{"compound": "free pair of neutral boron and chromium atoms", "system": "pair energy minus the sum of the isolated-atom energies, lowest state found", "method": "scalar-relativistic ωB97M-V", "remark": "not checked against measurements", "interaction energy (1.4 Å apart) [eV]": 1.312, "interaction energy (1.5 Å apart) [eV]": 0.332, "interaction energy (1.6 Å apart) [eV]": -0.202}
{"compound": "OH-terminated amorphous InGaZnO4 (6.9 OH/nm²)", "system": "reaction O-Zr(NEtMe)3* + H2O → O-Zr(NEtMe)2(OH)* + HNEtMe (co-reactant's ligand exchange; following O-H* + Zr(NEtMe)4 → O-Zr(NEtMe)3* + HNEtMe; the grafted Zr is bonded to one O and one OH of the surface), in-plane supercell area 1.16 nm²", "method": "rev-vdW-DF2//r2SCAN+rVV10", "remark": "not checked against measurements; one patch of a glass that a learned potential made", "adsorption energy before reaction (negative if bound) [eV]": -0.88, "reaction energy (from the separated reactants to the separated products) [eV]": -1.02, "reaction energy (from the separated reactants to the separated products, at the best site found) [eV]": -1.50, "reaction energy (from the separated reactants to the adsorbed products, before desorption) [eV]": -1.54, "desorption energy of the gaseous product [eV]": 0.52}
{"compound": "gas-phase reaction SnEt4 + HF → SnEt3F + C2H6", "method": "PBE0-D3(BJ)", "remark": "not checked against measurements", "reaction enthalpy at 298 K [kJ/mol]": -98.7, "reaction entropy at 298 K and 1 bar [J/(mol K)]": 18}
{"compound": "polar orthorhombic (Pca21) ZrO2 with Er on 6.25% of the cation sites and compensating vacancies on 1.56% of the O sites", "system": "stress-free, one quasi-random Zr30Er2O63 cell, single domain, axis 1 the long one and 3 along the polarization as counted from fluorite", "method": "DFT-HSE06", "remark": "not checked against measurements", "piezoelectric constant e33 [C/m²]": -1.19, "piezoelectric constant e31 [C/m²]": -1.58, "piezoelectric constant e32 [C/m²]": -1.64, "piezoelectric constant e15 [C/m²]": -0.24, "piezoelectric constant e24 [C/m²]": 0.63}
{"compound": "interstitial O solute at the Σ33 (-2 -13 5)/(-3 -3 2) asymmetric grain boundary of bcc Mo, θ = 33.6°", "system": "site ranked 66 of 90 by stability with a machine-learned interatomic potential (1 = most stable), 0.72 solute atoms/nm²", "method": "PBEsol + Landauer transport", "remark": "the same calculation in r2SCAN missed its lab check on pure metals' clean boundaries", "specific resistance added to the clean boundary's [fΩ m²]": 0.068, "specific resistance [fΩ m²]": 0.881, "mean electron reflection probability (incident from the (-2 -13 5) grain) [%]": 52.9, "mean electron reflection probability (incident from the (-3 -3 2) grain) [%]": 52.1, "Landauer conductance per area [×10¹⁵ S/m²]": 0.5960}
{"compound": "β-SiC", "system": "C self-interstitial (C_i), 3C polytype, charge 0, spin 1, about D2d symmetry, nucleus: Si with 4 C at 1.88 to 1.90 Å, 3.46 Å from the atom with the most spin, mean of 8 alike", "method": "DD-PBE0 on HSE06 geometries", "net spin on the atom (in its Voronoi cell) [electrons]": 0.001}
{"compound": "Si0.5Ge0.5(100), with OH on each dimer's Si and H on its Ge, on alternate sides of the row", "system": "recoil ejection of H from the surface, kick along the outward normal to the H atom, which has 1 H-O bond to the surface and is outermost, 1.22 nm² cell at 0 K, one trajectory after a recoil of 5.239 eV", "method": "r2SCAN molecular dynamics", "force pulling the H back (at 1.81 fs) [eV/Å]": 5.37, "force pulling the H back (at 4.31 fs) [eV/Å]": 2.99, "force pulling the H back (at 9.4 fs) [eV/Å]": 0.51, "force pulling the H back (at 17.12 fs) [eV/Å]": 0.05}
{"compound": "SiF3N(CH3)2 adsorbed on Si-terminated C49-TiSi2(021) (axes a < c < b)", "method": "detailed balance with unit sticking on optB88-vdW//rev-vdW-DF2", "remark": "the same calculation in rev-vdW-DF2 missed its lab check on binding energies", "log10 of the desorption rate constant in s⁻¹ (200 °C)": 11.1, "log10 of the desorption rate constant in s⁻¹ (300 °C)": 12.0, "log10 of the desorption rate constant in s⁻¹ (400 °C)": 12.7}